Calculated properties

- CaLa2Ir9 (No. 166): DFT-r2SCAN electrons per atom (filled shells, La 5d) 2.3, band centre from the Fermi level (filled shells, La 5d) -2.82 eV, electrons per atom (filled shells, La 4f) 0.2, band centre from the Fermi level (filled shells, La 4f) -1.81 eV, electrons per atom (filled shells, Ir 5d) 7.9, band centre from the Fermi level (filled shells, Ir 5d) -2.97 eV
- Tl3NiMn2Cl9 (No. 164): r²SCAN+U electrons per atom (filled shells, Tl 6s) 2.0, band centre from the valence band top (filled shells, Tl 6s) -2.79 eV, electrons per atom (filled shells, Tl 6p) 0.7, electrons per atom (filled shells, Ni 3d) 8.3, band centre from the valence band top (filled shells, Ni 3d) -3.12 eV, electrons per atom (filled shells, Mn 3d) 5.2
- Co3InSn5 (No. 12): DFT-r2SCAN electrons per atom (filled shells, Co 3d) 8.0, band centre from the Fermi level (filled shells, Co 3d) -1.96 eV, electrons per atom (filled shells, In 5s) 1.4, band centre from the Fermi level (filled shells, In 5s) -5.05 eV, electrons per atom (filled shells, In 5p) 1.9, band centre from the Fermi level (filled shells, In 5p) -3.26 eV
- Ba2GeBi2 (No. 14): r²SCAN+rVV10 electrons per atom (filled shells, Ba 5p) 6.0, band centre from the valence band top (filled shells, Ba 5p) -13.89 eV, electrons per atom (filled shells, Ge 4s) 1.5, band centre from the valence band top (filled shells, Ge 4s) -8.63 eV, electrons per atom (filled shells, Ge 4p) 2.9, electrons per atom (filled shells, Bi 6s) 1.8
- C12H11N3OS (No. 2): r²SCAN+rVV10 electrons per atom (filled shells, N 2p) 3.4, band centre from the valence band top (filled shells, N 2p) -4.83 eV, electrons per atom (filled shells, S 3p) 3.7, band centre from the valence band top (filled shells, S 3p) -3.54 eV
- YVGe (No. 129): DFT-r2SCAN electrons per atom (filled shells, Y 4d) 2.1, band centre from the Fermi level (filled shells, Y 4d) -1.84 eV, electrons per atom (filled shells, V 3d) 3.9, band centre from the Fermi level (filled shells, V 3d) -1.27 eV, electrons per atom (filled shells, Ge 4s) 1.3, band centre from the Fermi level (filled shells, Ge 4s) -8.75 eV
- Y2RuRhZn (No. 44): DFT-r2SCAN electrons per atom (filled shells, Zn 3d) 9.9, band centre from the Fermi level (filled shells, Zn 3d) -7.10 eV
- CsBaFe3F12 (No. 15): r²SCAN+U electrons per atom (filled shells, F 2p) 5.7, band centre from the valence band top (filled shells, F 2p) -2.36 eV
- Sr2Pd6BAs (No. 166): DFT-r2SCAN electrons per atom (filled shells, Pd 4d) 9.4, band centre from the Fermi level (filled shells, Pd 4d) -3.02 eV, electrons per atom (filled shells, B 2p) 2.5, band centre from the Fermi level (filled shells, B 2p) -4.22 eV, electrons per atom (filled shells, As 4s) 1.6, band centre from the Fermi level (filled shells, As 4s) -11.87 eV
- La3Ga3Al2 (Cmcm): DFT-r2SCAN electrons per atom (filled shells, La 5d) 2.1, band centre from the Fermi level (filled shells, La 5d) -1.58 eV, electrons per atom (filled shells, La 4f) 0.1, band centre from the Fermi level (filled shells, La 4f) -1.31 eV, electrons per atom (filled shells, Ga 4s) 1.1, band centre from the Fermi level (filled shells, Ga 4s) -6.43 eV
- LaZr2Zn9 (No. 166): DFT-r2SCAN electrons per atom (filled shells, La 5d) 3.2, band centre from the Fermi level (filled shells, La 5d) -2.26 eV, electrons per atom (filled shells, La 4f) 0.2, band centre from the Fermi level (filled shells, La 4f) -1.44 eV, electrons per atom (filled shells, Zr 4d) 3.5, band centre from the Fermi level (filled shells, Zr 4d) -1.53 eV
- Pb3O(OH)2I2 (No. 12): DFT-r2SCAN electrons per atom (filled shells, H 1s) 0.3, band centre from the valence band top (filled shells, H 1s) -6.13 eV, electrons per atom (filled shells, I 5p) 5.4, band centre from the valence band top (filled shells, I 5p) -1.27 eV